Computed values

Q: What does DD-PBE0 give for LiAgAl2Se4 (I-4)?
A: The calculated widest band gap in the vicinity of the Fermi level is 3.366 eV and the calculated HOMO-LUMO gap is 3.366 eV.

Q: What does BLYP give for a (11-20) slab of titanium monoselenide (TiSe) (approx. thickness 8 Å, Te instead of the outermost Se)?
A: The vacuum work function is 3.8 eV.